{"compound": "Y2NiGe", "space_group": "P21/m", "system": "(010) slab, 8.2 Å thick film", "method": "PET-OMat-S (machine-learned potential)", "surface energy [J/m2]": 1.20}
{"compound": "Cu2CdIn2Se5", "space_group": "Cm", "method": "HSE12", "calculated smallest direct gap [eV]": 0.907, "hole mass (harmonic mean over directions) [m_e]": 0.299}
{"compound": "W2SeTe3", "space_group": "Cm", "system": "ultrathin sheet, 2 ML", "method": "hybrid DFT (HSE06)", "calculated band gap [eV]": 1.31}
{"compound": "Sc3As2S", "space_group": "P-3m1", "system": "(10-10) slab, 6.5 Å thick film", "method": "DFT-PBEsol", "surface energy [J/m2]": 1.95}
{"compound": "RhPd3As8", "space_group": "R-3", "system": "Pt substituting for Pd, 1 in 6", "method": "hybrid DFT (HSE06)", "density of states within about 0.4 eV of the Fermi level [states/eV per atom]": 0.252}
{"compound": "Hf3NbAl2C2", "space_group": "P3m1", "method": "DFT (r2SCAN)", "lattice constant a [Å]": 3.213, "lattice constant c [Å]": 14.29}
{"compound": "YCd2SbO6", "space_group": "R3", "system": "neutral vacancy on the Y sublattice, 40-atom cell, chemical potentials of the pure elements", "method": "DFT (r2SCAN)", "defect formation energy [eV]": 14.32}
{"compound": "Pt3Ni", "space_group": "Pmmm", "system": "(110) slab, 6.6 Å thick film", "method": "DFT (LDA)", "density of states within about 0.2 eV of the Fermi level [states/eV per atom]": 2.085, "spin polarisation near the Fermi level [%]": -36.15, "largest spin moment on one atom [μB]": 0.828}
{"compound": "Nb4Pt", "space_group": "Fmmm", "system": "(100) slab, 5.2 Å thick film", "method": "r2SCAN+SOC", "remark": "doubtful: it includes the strain energy of another functional's geometry", "surface energy [J/m2]": 2.51}
{"compound": "InAl3P2Sb2", "space_group": "P3m1", "method": "DFT (r2SCAN)", "energy of formation [eV/atom]": -0.35}
{"compound": "CaCu3O4", "space_group": "Cmmm", "system": "substitutional Y impurity at the Ca site, 1 in every 4 substituted", "method": "r2SCAN+D3(BJ)", "remark": "doubtful: the moment doesn't fit the electron count, so bands are partly filled on this k-mesh", "net spin moment of the cell [μB]": 3.953, "largest spin moment on one atom [μB]": 0.537}
{"compound": "La2Se2HF", "space_group": "P-6m2", "system": "substitutional Ti impurity at the La site (next to 3 H), 1 in every 8 substituted", "method": "mTASK", "calculated widest gap near the Fermi level [eV]": 1.198, "calculated gap between filled and empty levels [eV]": 1.105}
{"compound": "β-PbO", "space_group": "Pbcm", "system": "substitutional Re impurity at the Pb site, 1 in every 16 substituted", "method": "DFT-PBEsol", "remark": "doubtful: the moment doesn't fit the electron count, so bands are partly filled on this k-mesh", "net spin moment of the cell [μB]": 0.852, "largest spin moment on one atom [μB]": 0.425}
{"compound": "Pb2CdS3", "space_group": "Immm", "system": "(001) slab, 18.2 Å thick film", "method": "DFT-PBEsol", "surface energy [J/m2]": 0.45}
{"compound": "Fe5Co3Pt8", "space_group": "Pm", "system": "Ru substituting for Fe (site 3 of 5), 1 in 10", "method": "DFT-PBEsol", "substitution energy [eV]": 0.69}
{"compound": "Fr2KYBr6", "space_group": "Fm-3m", "system": "(110) surface, 8.2 Å film", "method": "PET-MAD-S 1.6+D3(BJ) (machine-learned potential)", "surface energy [J/m2]": 0.20}
{"compound": "WMoAl2", "space_group": "P4mm", "system": "neutral vacancy on the W sublattice, 32-atom cell, chemical potentials of the pure elements", "method": "PET-OMat-S (machine-learned potential)", "defect formation energy [eV]": 2.69}
{"compound": "YSc6GaN8", "space_group": "Pmm2", "system": "substitutional P impurity at the N site (site 4 of 8), 1 in every 16 substituted", "method": "hybrid DFT (HSE06)", "calculated widest gap near the Fermi level [eV]": 0.703, "calculated gap between filled and empty levels [eV]": 0.703}
{"compound": "Be4CdZn3Te8", "space_group": "P3m1", "method": "SG4", "elastic constant C13 [GPa]": 28.45, "elastic constant C33 [GPa]": 118.5, "elastic constant C44 [GPa]": 21.50, "Poisson's ratio (Hill average)": 0.284}
{"compound": "WRh3", "space_group": "P63/mmc", "system": "Au substituting for W, 1 in 6", "method": "OFR2", "density of states within about 0.4 eV of the Fermi level [states/eV per atom]": 0.869}
{"compound": "Ta2VFe3", "space_group": "P63/mmc", "system": "(10-10) surface, 4.2 Å film", "method": "DFT (r2SCAN)", "remark": "doubtful", "net moment [μB/atom]": 1.08}
{"compound": "CsLiGeF6", "space_group": "C2", "method": "DFT (r2SCAN)", "volume [Å³/atom]": 16.6}
{"compound": "Ba2Au5Ga", "space_group": "I4mm", "system": "(100) slab, 13.0 Å thick film", "method": "HSE12", "remark": "doubtful: the cells may differ in a second way, such as a distortion that only some of them made, so their differences needn't come from the stated change", "density of states within about 0.2 eV of the Fermi level [states/eV per atom]": 0.343}
{"compound": "Sr2TiPtO6", "space_group": "I4/m", "system": "(100) surface, 5.5 Å film", "method": "DFT (r2SCAN)", "surface energy [J/m2]": 1.27}
{"compound": "BaSn2Ge2", "space_group": "I4/mmm", "method": "DFT (r2SCAN)", "density of states within about 0.2 eV of the Fermi level [states/eV per atom]": 0.372}
{"compound": "Sc2CF2", "space_group": "P-3m1", "system": "substitutional Si impurity at the C site, 12.5% Si doping", "method": "HSE06+D3", "calculated widest gap near the Fermi level [eV]": 1.300, "calculated gap between filled and empty levels [eV]": 1.300}
{"compound": "Cr2Ta2C3", "space_group": "P-1", "method": "r2SCAN+SOC", "density of states within about 0.4 eV of the Fermi level [states/eV per atom]": 0.475}
{"compound": "Zn3Al3Ga2", "space_group": "R-3m", "method": "DFT (r2SCAN)", "transverse speed of sound in a polycrystal [km/s]": 1.868, "elastic Debye temperature [K]": 250.4}
{"compound": "LaZnGa3", "space_group": "P21/m", "system": "(001) surface, 17.1 Å film", "method": "hybrid DFT (HSE06)", "calculated band gap [eV]": 0.00}
{"compound": "PtTiNb2S8", "space_group": "P3m1", "method": "BEEF-vdW", "density of states within about 0.4 eV of the Fermi level [states/eV per atom]": 0.394}
{"compound": "AgSnBi", "space_group": "R-3m", "method": "DFT-PBEsol", "volume [Å³/atom]": 28.0}
{"compound": "SrTiO3", "space_group": "R3m", "method": "DD-r2SCANH", "calculated band gap [eV]": 4.03, "experiment": "SrTiO3 (cubic perovskite, Pm-3m): band gap = 3.2 eV"}